Simulation summary

ordered AlP$_{0.625}$Sb$_{0.375}$ (Amm2), substitutional sulfur on the phosphorus site (site 1 of 4), 1 of 20 replaced by r2SCAN => a 4.062 Å, lattice constant b 8.127 Å, length of lattice vector c 22.80 Å, mean dopant-site bond length (CN = 4) 2.472 Å, volumetric strain based on volume per atom -0.186 %
CuAu-ordered CuInS$_{2}$, substitutional rhenium on the indium site, 1 of 8 replaced by HSE06 => calculated gap between the highest occupied and lowest unoccupied levels 0.735 eV
HfPd3Ga2 (P-3m1), neutral Pd vacancy (next to 7 Ga, 1 Hf and 6 Pd), 36-atom cell, from the pure elements by PET-OMAD-S (machine-learned potential) => E$_{f}$ 1.45 eV
NTi$_{3}$Zn$_{3}$ (Fd$\bar{3}$m), substitutional sulfur on the nitrogen site, 1 of 4 replaced by r2SCAN => substitution energy E$_{sub}$ 1.00 eV
Mo$_{8}$Nb$_{3}$W (Immm), (001) surface, 14.2 Å thin film by HSE06 (remark: doubtful: it includes the strain energy of another functional's geometry) => surface energy σ 3.78 J/m²
ordered AlP$_{0.5}$As$_{0.5}$ (P4/mmm) by r2SCAN => mean density of states in a window of roughly ±0.4 eV centred on E$_{F}$ 0.285 states/eV per atom, Voigt–Reuss–Hill shear modulus 46.84 GPa, E$_{Hill}$ 121.5 GPa, elastic stiffness c11 160.4 GPa, elastic stiffness c12 76.41 GPa, elastic stiffness c13 62.73 GPa
F$_{5}$InZn (C2/c), substitutional oxygen on the fluorine site (site 1 of 3), 1 of 20 replaced by HISS => calculated largest energy gap near the Fermi level 4.842 eV, calculated gap between the highest occupied and lowest unoccupied levels 4.842 eV, cell spin magnetic moment 1 Bohr magnetons, maximum local spin moment 0.875 Bohr magnetons
Cu$_{2}$NiPd (R$\bar{3}$m), (10$\bar{1}$0) surface, 6.7 Å thin film by WC => net spin moment 0.12 Bohr magnetons per atom
O$_{6}$SrTa$_{2}$ (P$\bar{3}$1m), (11$\bar{2}$0) surface, 7.9 Å thin film by HISS => VBM depth below vacuum 9.26 eV
ZrAu2Ga, (110) film, about 9 Å thick by PBEsol => a 4.649 Å, lattice constant b 6.574 Å, nearest-neighbor distance averaged over all atoms 2.784 Å, vertical distance between the top and bottom atoms 7.503 Å
AgTeI (C2/m), (100) surface, 10.9 Å film by LDA => VBM depth below vacuum 5.48 eV
IrKS$_{2}$, film, in (11$\bar{2}$0) orientation,, ≈11-Å-thick layer, indices in the ordered crystal's lattice basis by r2SCAN => electron affinity (EA) 2.80 eV
TiFe4Au (F-43m) by PBEsol+DMFT => largest local d moment surviving at long times in the paramagnet 1.268 Bohr magnetons, largest instantaneous d-shell moment m$_{inst}$ 2.111 Bohr magnetons
Mg2SnSiP4 (I-4), (100) surface, 11.6 Å film by MACE-MPA-0 (machine-learned potential) => surface energy σ 0.93 J/m²
Hf3ZrN3 (R3m), (11-20) surface, 4.8 Å film by HSE06 => work function Φ 3.37 eV
Si (Ia-3), Ti substituting for Si, 1 in 64 by LDA (remark: doubtful: it includes the strain energy of another functional's geometry) => substitution energy E$_{sub}$ 0.79 eV
AlAu (Pnma), (100) surface, 12.4 Å thin film by r2SCAN => nearest-neighbor distance averaged over all atoms 2.557 Å, slab thickness between the outermost nuclei 11.15 Å, smallest interatomic separation 2.518 Å
CrIrTiZn (F$\bar{4}$3m), (110) surface, 4.3 Å thin film by LDA => net spin moment 0.78 Bohr magnetons per atom
6H-perovskite Ba$_{3}$CaO$_{9}$Ru$_{2}$ by revM06 (remark: not the ground state; doubtful: a missing or small moment may come from starting with too little spin, or none) => calculated largest energy gap near the Fermi level 3.056 eV, calculated gap between the highest occupied and lowest unoccupied levels 3.056 eV, maximum local spin moment 1.449 Bohr magnetons
AlB$_{4}$Mg (P6/mmm), substitutional tin on the aluminum site, 1 of 4 replaced by PBEsol (remark: doubtful) => substitution energy E$_{sub}$ 3.42 eV
ordered Sc$_{2}$Ga$_{0.5}$Al$_{0.5}$N (P$\bar{6}$m2) by r2SCAN+SOC => mean density of states in a window of roughly ±0.2 eV centred on E$_{F}$ 0.522 states/eV per atom
TaW3S2Se6 (P-6m2), As substituting for Se (site 1 of 3), 1 in 18 by r2SCAN+D3(BJ) => mean density of states in a window of roughly ±0.4 eV centred on E$_{F}$ 0.183 states/eV per atom
wurtzite AsIn, substitutional chromium on the indium site, 1 of 18 replaced by PBEsol (remark: doubtful: the moment doesn't fit the electron count, so bands are partly filled on this k-mesh) => cell spin magnetic moment 2.75 Bohr magnetons, maximum local spin moment 2.725 Bohr magnetons
P$_{4}$Sr (P2$_{1}$/c), neutral phosphorus interstitial, 30 atoms/cell by HSE06 => calculated largest energy gap near the Fermi level 0.606 eV, calculated gap between the highest occupied and lowest unoccupied levels 0.111 eV, cell spin magnetic moment 1 Bohr magnetons, maximum local spin moment 0.187 Bohr magnetons
GeSi$_{5}$W$_{3}$ (I4mm), (110) surface, 9.1 Å thin film by r2SCAN => surface energy σ 2.28 J/m²
Bi$_{2}$Mn$_{2}$Ra (I4/mmm) by PBEsol (remark: doubtful: the average over energy may be far from the value at the Fermi level itself, and can even change the other way) => mean density of states in a window of roughly ±0.4 eV centred on E$_{F}$ 0.298 states/eV per atom
AlVO4 (C2/m), Ge substituting for V, 1 in 6 by r2SCAN => substitution energy E$_{sub}$ 4.99 eV
FeCo3Ga2 (P4/mmm) by MS2 => mean density of states in a window of roughly ±0.4 eV centred on E$_{F}$ 0.313 states/eV per atom, spin polarization ratio near the Fermi energy 11.62 %, maximum local spin moment 2.913 Bohr magnetons
ordered InP$_{0.6}$Sb$_{0.4}$ (C2), neutral antimony-site vacancy, 30-site supercell, all Δμ = 0 relative to the elemental phases by HSE06 (remark: doubtful: it includes the strain energy of another functional's geometry) => E$_{f}$ 2.94 eV
AgS$_{2}$ (Pa$\bar{3}$), (001) surface, 12.2 Å thin film by HISS+SOC (remark: doubtful: it includes the strain energy of another functional's geometry) => surface energy σ 0.23 J/m²
Al$_{5}$AsGaP$_{5}$ (P3m1), substitutional silicon on the aluminum site (site 4 of 5), 1 of 20 replaced by r2SCAN (remark: doubtful) => cell spin magnetic moment 0.110 Bohr magnetons, maximum local spin moment 0.016 Bohr magnetons
ordered GeSb$_{2}$S$_{0.5}$Te$_{3.5}$ (Pm), isolated sheet, 1 monolayer by r2SCAN (remark: doubtful) => VBM depth below vacuum 5.63 eV